Sr8SnPbO12 in R-3 was studied in HSE (remark: doubtful: it includes the strain energy of another functional's geometry), where its ΔH_mix relative to Sr4SnO6 (R-3c) and Sr4PbO6 (R-3c) equals 0.534 meV atom⁻¹.